Simulation summary

Task: estimate the r2SCAN+rVV10 result for the (11-24) surface of KBeAs (P63/mmc).
Answer: surface energy γ 0.65 J/m2

Task: estimate the DFT (r2SCAN) result for the (20-21) facet of ThPdIn (P-62m).
Answer: surface energy γ 1.27 J/m2

Task: estimate the DFT (r2SCAN) result for the (001) surface of SrCaSiO4 (Pnma) (remark: may be polar).
Answer: surface energy γ 1.70 J/m2

Task: estimate the DFT (r2SCAN) result for the (116) facet of PdAu6Tl (I4/mmm).
Answer: surface energy γ 0.77 J/m2

Task: estimate the r2SCAN+U result for the (100) facet of Cu2Be3O5 (I-4m2) (remark: may be polar).
Answer: surface energy γ 1.51 J/m2

Task: estimate the DFT (r2SCAN) result for the (041) surface of Nd2Ni2In (Cmmm) (no spin).
Answer: surface energy γ 1.05 J/m2

Q: What does r2SCAN+rVV10 give for the (011) facet of MgCd2BeS4 (Pc)?
A: The surface energy γ is 0.60 J/m2.

Task: estimate the DFT (r2SCAN) result for the (221) facet of MgTaOsIr (F-43m) (remark: may be polar).
Answer: surface energy γ 3.09 J/m2